| Crystal | Symmetry | Case | Method | Remark | Result |
|---|---|---|---|---|---|
| IrNiCu<sub>2</sub>Al<sub>4</sub> | No. 65 | - | rSCAN | - | DOS near E<sub>F</sub> (about ±0.4 eV) 0.322 states/eV per atom |
| Fe<sub>7</sub>Co<sub>4</sub>Ni<sub>3</sub> | No. 123 | Mn<sub>Fe</sub> defect (site 1 of 4), 14.3% Mn doping | PBE+rVV10L | - | DOS near E<sub>F</sub> (about ±0.4 eV) 0.957 states/eV per atom; spin polarization near E<sub>F</sub> -58.11 %; total spin magnetic moment of the cell 29.16 μ_B; largest single-site spin moment (m<sub>max</sub>) 3.302 μ_B |
| cubic ReO3 | Pm-3m | - | PBEsol | doubtful: the k-mesh, or the interpolation on it, may be too coarse | DOS near E<sub>F</sub> (about ±0.4 eV) 0.243 states/eV per atom |
| VGe<sub>3</sub> | No. 223 | H<sub>i</sub>[0] defect, 32-atom simulation cell | LDA | - | DOS near E<sub>F</sub> (about ±0.4 eV) 0.736 states/eV per atom; spin polarization near E<sub>F</sub> -16.74 %; total spin magnetic moment of the cell 9.897 μ_B; largest single-site spin moment (m<sub>max</sub>) 1.117 μ_B |
| NbSnS<sub>4</sub> | - | Al<sub>Sn</sub> defect in a sheet, 25% Al doping | PBE | doubtful | DOS near E<sub>F</sub> (about ±0.4 eV) 0.290 states/eV per atom |
| NaTh<sub>3</sub> | No. 221 | - | PBEsol | - | DOS near E<sub>F</sub> (about ±0.4 eV) 1.455 states/eV per atom |
| Ni<sub>3</sub>RuPt<sub>2</sub> | No. 12 | Cu<sub>Ni</sub> defect (site 1 of 2), 16.7% Cu doping | PBE | - | DOS near E<sub>F</sub> (about ±0.4 eV) 1.433 states/eV per atom; spin polarization near E<sub>F</sub> -8.95 %; total spin magnetic moment of the cell 1.763 μ_B; largest single-site spin moment (m<sub>max</sub>) 0.412 μ_B |
| Fe<sub>2</sub>Ni | No. 139 | at a (001) biaxial strain of -2% | r²SCAN | - | DOS near E<sub>F</sub> (about ±0.4 eV) 0.640 states/eV per atom; spin polarization near E<sub>F</sub> -57.49 %; largest single-site spin moment (m<sub>max</sub>) 2.795 μ_B |
| ordered Si<sub>0.5</sub>Ge<sub>0.25</sub>Sn<sub>0.25</sub> | No. 156 | H<sub>i</sub>[0] defect, 32-atom simulation cell | r²SCAN | - | DOS near E<sub>F</sub> (about ±0.4 eV) 0.115 states/eV per atom |
| HfTi<sub>2</sub>N<sub>3</sub> | No. 164 | - | optB88-vdW | - | DOS near E<sub>F</sub> (about ±0.4 eV) 0.361 states/eV per atom |
| NbWS<sub>3</sub>Se | No. 1 | v<sub>S</sub>[0] defect (site 6 of 6), 24-atom simulation cell | vdW-DF-cx | - | DOS near E<sub>F</sub> (about ±0.4 eV) 0.389 states/eV per atom |
| ordered W<sub>0.75</sub>Mo<sub>0.25</sub>N | No. 31 | - | r²SCAN | - | DOS near E<sub>F</sub> (about ±0.4 eV) 0.510 states/eV per atom |
| In<sub>5</sub>Sn | No. 155 | O<sub>i</sub>[0] defect, 24-atom simulation cell, +2% equibiaxial strain parallel to (0001) | PBEsol | - | DOS near E<sub>F</sub> (about ±0.4 eV) 0.478 states/eV per atom |
| MnP-type nickel monosilicide | - | Al<sub>Si</sub> defect, 1 out of 16 | RPBE | - | DOS near E<sub>F</sub> (about ±0.4 eV) 0.290 states/eV per atom |
| MgLaGa | No. 157 | Li<sub>Mg</sub> defect, 1 out of 9 | PBE | - | DOS near E<sub>F</sub> (about ±0.4 eV) 0.524 states/eV per atom |
| LiTi<sub>2</sub>O<sub>4</sub> | No. 141 | - | MS2 | - | DOS near E<sub>F</sub> (about ±0.4 eV) 0.336 states/eV per atom |
| Ti<sub>3</sub>Se<sub>4</sub>Te<sub>2</sub> | No. 164 | P<sub>Te</sub> defect, 1 out of 8 | PBE+D3(BJ) | - | DOS near E<sub>F</sub> (about ±0.4 eV) 0.401 states/eV per atom |
| NiPtSi | No. 157 | - | r²SCAN+rVV10 | - | DOS near E<sub>F</sub> (about ±0.4 eV) 0.263 states/eV per atom |
| Si<sub>3</sub>C | No. 160 | As<sub>Si</sub> defect (next to 3 C), 1 out of 21 | SCAN | - | DOS near E<sub>F</sub> (about ±0.4 eV) 0.136 states/eV per atom |
| CoPtCu | No. 156 | - | r²SCAN | - | DOS near E<sub>F</sub> (about ±0.4 eV) 0.779 states/eV per atom; spin polarization near E<sub>F</sub> -60.18 %; largest single-site spin moment (m<sub>max</sub>) 2.043 μ_B |
| HfTa<sub>2</sub>C<sub>3</sub> | No. 164 | - | LDA | - | DOS near E<sub>F</sub> (about ±0.4 eV) 0.264 states/eV per atom |
| ordered NiGe<sub>0.25</sub>Si<sub>0.75</sub> | No. 6 | Mn<sub>Ni</sub> defect (site 3 of 4), 1 out of 16 | PBEsol | - | DOS near E<sub>F</sub> (about ±0.4 eV) 0.317 states/eV per atom; spin polarization near E<sub>F</sub> -4.59 %; total spin magnetic moment of the cell 0.666 μ_B; largest single-site spin moment (m<sub>max</sub>) 0.651 μ_B |
| RuCu2Al6 | P-3m1 | Ni substituting for Cu, 1 in 8 | PBEsol | - | DOS near E<sub>F</sub> (about ±0.4 eV) 0.392 states/eV per atom |
| LuGaB<sub>4</sub> | No. 65 | - | PBEsol | doubtful | DOS near E<sub>F</sub> (about ±0.4 eV) 0.127 states/eV per atom |